compound  space group  functional  remark  result
Mg2ZnO3  P4/nmm  ωB97X  -  computed minimum direct energy gap 10.06 eV
tetragonal Mg4IrCu  I422  r²SCAN  without LO-TO splitting  highest phonon wavenumber at q = 0 (without LO–TO splitting) 300 cm^-1